First-principles data

Calculations on As4 Cd2 Ge1 (Pnma) (T = 600 K) with r2SCAN yield a κ<sub>L</sub>,a of 1.1 W/(m·K), a lattice thermal conductivity along the b axis of 1.8 W/(m·K) and a κ<sub>L</sub> along c of 1.4 W/(m·K).
Calculations on As2 Ca2 Cd1 (Cmc2<sub>1</sub>) with r2SCAN+rVV10 and r2SCAN (remark: signs depend on the cell's orientation) yield a piezoelectric stress constant (e<sub>15</sub>) of 0.05 C/m², a piezoelectric stress constant (e<sub>24</sub>) of -0.20 C/m², a piezoelectric stress constant (e<sub>31</sub>) of 0.14 C/m², a piezoelectric stress constant (e<sub>32</sub>) of -0.55 C/m² and a piezoelectric stress constant (e<sub>33</sub>) of 0.87 C/m².
With r2SCAN, we obtain for Lu2O2S (P-3m1) (at 600 K) a phonon frequency below which 50% of the heat is carried for a grain size of 100 nm of 84 cm-1 and a phonon frequency below which 90% of the heat is carried for a grain size of 100 nm of 187 cm-1.
With r2SCAN, we obtain for Pt1 Ru1 Sn2 Ta2 (I-42d) an rms displacement of Sn along c at 298 K of 0.064 Å and an rms thermal displacement of Sn atoms normal to the c axis at 298 K of 0.064 Å.
Calculations on conduction electrons in Ba2 Hf3 O8 (C2/m) with r2SCAN with spin–orbit coupling yield a maximum S²σ/τ at 300 K of 11 ×10¹⁰ W/(m K² s), a maximum S²σ/τ at 600 K of 27 ×10¹⁰ W/(m K² s) and a maximum S²σ/τ at 900 K of 41 ×10¹⁰ W/(m K² s).
With r2SCAN, we obtain for Ba3 O12 Sr1 Ti4 (I4mm) (remark: has imaginary modes) a frequency of the most unstable phonon mode of -106 cm-1 and a phonon cut-off frequency ν<sub>max</sub> of 790 cm-1.
Calculations on Ba1 Li2 Mn1 O8 V2 (P-3) (T = 600 K) with r2SCAN+U yield a median MFP of heat-carrying phonons of 9.7 nm, a median group speed of heat-conducting phonon modes of 2.8 km s⁻¹ and a τ<sub>median</sub> of heat-conducting phonons of 3.3 ps.
Calculations on Br6 Sr1 Th1 (Pmma) with r2SCAN and r2SCAN+rVV10 yield an ω<sub>LO</sub>,max of 188 cm-1.
Calculations on mobile holes (h⁺) in Cu4 In1 Y1 (F-43m) with HSE06 with spin–orbit coupling yield a Seebeck coefficient S at T = 900 K and doping concentration 1e+18 cm⁻³ of 19 μV K⁻¹, a Seebeck coefficient S at T = 900 K and doping concentration 1e+19 cm⁻³ of 25 μV K⁻¹, a Seebeck coefficient S at T = 900 K and doping concentration 1e+20 cm⁻³ of 82 μV K⁻¹ and a Seebeck coefficient S at T = 900 K and doping concentration 1e+21 cm⁻³ of 173 μV K⁻¹.
Calculations on Fe3Ga4 (C2/m) (at 600 K) with r2SCAN (remark: metallic, and in good metals electrons carry most of the heat; the lattice part leaves out scattering by electrons, so may be too high) yield a lattice thermal conductivity κ<sub>L</sub> of an individual 100 nm crystallite along the a axis of 1.2 W/(m·K), a lattice thermal conductivity along the b axis within a single 100 nm grain of 1.1 W/(m·K) and an intragranular κ<sub>lat</sub> along the c axis (grain size 100 nm) of 1.3 W/(m·K).
Calculations on As3 Ru2 Sb1 (Pm) with r2SCAN with spin–orbit coupling (remark: The undoped crystal's own electrons and holes change the coefficient by 10 μV/K or more up to 10¹⁹ per cm³ at 600 K and up to 10²⁰ at 900 K, and the second set's often at heavier doping and lower temperature too. Those values hang on the gap, and on giving electrons and holes the same relaxation time. r2SCAN usually makes a gap too narrow. HSE06 gives these bands a gap of 0.64 eV) yield a Seebeck coefficient α without doping (third most conductive axis, T = 300 K) of 306 μV K⁻¹, a Seebeck coefficient α without doping (third most conductive axis, T = 600 K) of 172 μV K⁻¹ and a Seebeck coefficient α without doping (third most conductive axis, T = 900 K) of 119 μV K⁻¹.
Calculations on conduction electrons in Bi1 In1 O8 Ta2 (P-1) with HSE06 with spin–orbit coupling yield a Seebeck coefficient S at T = 300 K and doping concentration 1e+18 cm⁻³ of -690 μV K⁻¹, a Seebeck coefficient S at T = 300 K and doping concentration 1e+19 cm⁻³ of -492 μV K⁻¹, a Seebeck coefficient S at T = 300 K and doping concentration 1e+20 cm⁻³ of -295 μV K⁻¹ and a Seebeck coefficient S at T = 300 K and doping concentration 1e+21 cm⁻³ of -106 μV K⁻¹.